Simulation summary

r²SCAN predicts that Hf$_{3}$CuAu$_{2}$Zn$_{3}$ in P$\bar{6}$2m has a mean Hf Bader volume of 14.1 Å³, a mean Cu Bader volume of 15.9 Å³, a mean Au Bader volume of 24.7 Å³ and a mean Zn Bader volume of 15.3 Å³.

r²SCAN gives Cs$_{2}$Zr(AsO$_{4}$)$_{2}$ in P$\bar{3}$ a mean Bader effective charge Q$_{B}$ of Cs of 0.89 e, a mean Bader effective charge Q$_{B}$ of Zr of 2.79 e, a mean Bader effective charge Q$_{B}$ of As of 2.85 e and a mean Bader effective charge Q$_{B}$ of O of -1.28 e.